Computed values

[r²SCAN+rVV10] Ag(NH3)I (P21/m): number of electrons in occupied 5p states per I atom = 5.5, centre of gravity of the occupied I 5p states with respect to the top of the valence band = -1.99 eV
[r2SCAN] triclinic Y₂W₂O₇(TeO₃)₂ (P1̄, no. 2): number of electrons in occupied 4d states per Y atom = 1.1, centre of gravity of the occupied Y 4d states with respect to the top of the valence band = -3.25 eV, number of electrons in occupied 5d states per W atom = 3.1, centre of gravity of the occupied W 5d states with respect to the top of the valence band = -4.35 eV, number of electrons in occupied 5s states per Te atom = 1.4, centre of gravity of the occupied Te 5s states with respect to the top of the valence band = -7.85 eV